1. Ag3Cu7 [P4/mmm], (110) surface, 8.0 Å film: r²SCAN workfunction 4.59 eV
2. Co5Pt2(001) surface [C2/m], 11.4-Å-thick slab: HSE06 workfunction 4.43 eV
3. Ta8Ag(110) surface [I4/mmm], 13.6-Å-thick slab: optB86b-vdW workfunction 4.97 eV
4. ScAl2Si2(0001) surface [P-3m1], 18.5-Å-thick slab: HSE06 workfunction 4.07 eV
5. NbPd2Al3(101) surface [P4/mmm], 5.6-Å-thick slab: r²SCAN workfunction 4.47 eV
6. BaAuGa2(11-20) surface [R-3m], 4.4-Å-thick slab: GGA-PBEsol workfunction 3.63 eV
7. Au6In3Sb2 [P21/c], (001) surface, 4.9 Å film: rev-vdW-DF2 (remark: doubtful: the cells may differ in a second way, such as a distortion that only some of them made, so their differences needn't come from the stated change) workfunction 4.61 eV
8. YRhAu2(100) surface [I4/mmm], 8.0-Å-thick slab: GGA-PBEsol workfunction 4.01 eV
9. SnHgSe2 [R3m], sheet, number of layers: 3: rev-vdW-DF2 (remark: doubtful) workfunction 4.56 eV
10. SrLa4 [I4/mmm], (110) surface, 7.8 Å film: GGA-PBEsol workfunction 2.85 eV
11. FeNb2S6 [C2/m], sheet, number of layers: 2: r2SCAN+rVV10 workfunction 5.59 eV
12. ZrZn3(0001) surface [P6_3/mmc], 4.3-Å-thick slab: HISS workfunction 4.47 eV
13. Ca4Au2Ge(10-11) surface [R-3m], 12.9-Å-thick slab: GGA-PBEsol workfunction 2.75 eV
14. Au2Cu13(001) surface [P-1], 11.0-Å-thick slab: GGA-PBEsol workfunction 4.62 eV
15. ordered Ba0.75Ca0.25(110) surface [P4/mmm], 6.8-Å-thick slab: optB88-vdW workfunction 2.63 eV
16. YPo [Fm-3m], (001) surface, 9.4 Å film: HSE06 (remark: doubtful) workfunction 2.79 eV
17. YGaGe(11-20) surface [P3m1], 10.3-Å-thick slab: r²SCAN (remark: doubtful: the cell's symmetry or starting geometry may have kept it from a lower structure) workfunction 4.12 eV
18. NbIr(100) surface [Pmma], 20.5-Å-thick slab: rev-vdW-DF2 workfunction 4.57 eV
19. YbAuIn2(001) surface [Cmcm], 15.0-Å-thick slab: r²SCAN workfunction 4.13 eV
20. BaMgGa3 [I-4m2], (100) surface, 11.3 Å film: r²SCAN workfunction 3.50 eV
21. LaAuInGa2, (100) film, ~9 Å slab cut parallel to {100} of the tetragonal parent structure, with Al occupying the outermost Ga sites: MS-B86bl workfunction 3.94 eV
22. Y4HfRh5(110) surface [P4/mmm], 9.4-Å-thick slab: r²SCAN workfunction 3.64 eV
23. ZrCuAl(10-10) surface [P-62m], 17.0-Å-thick slab: GGA-PBEsol workfunction 3.64 eV
24. Fe7Ir(100) surface [I4/mmm], 4.0-Å-thick slab: PBEsol+SOC workfunction 4.81 eV
25. MnPd8(110) surface [I4/mmm], 11.6-Å-thick slab: HSE06 (remark: doubtful) workfunction 4.93 eV
26. YNbN2(010) surface [Pnma], 4.9-Å-thick slab: LDA workfunction 2.86 eV
27. Hf4Ru3Ir(100) surface [I4/mmm], 11.4-Å-thick slab: r²SCAN workfunction 4.44 eV
28. Li2CdSb, (110) film, approximately 7 Å thick: r²SCAN workfunction 3.87 eV
29. Y4BiTe3(100) surface [I4/mmm], 15.3-Å-thick slab: r²SCAN workfunction 3.10 eV
30. Mg2Y3Au2AgIn(110) surface [Amm2], 5.8-Å-thick slab: r²SCAN workfunction 3.28 eV
31. YbTl3, (111) film, t ≈ 8 Å, outermost Tl atoms replaced with In: HSE06 workfunction 3.62 eV
32. Fr2WOCl5(100) surface [I4mm], 3.6-Å-thick slab: r2SCAN+rVV10 workfunction 4.22 eV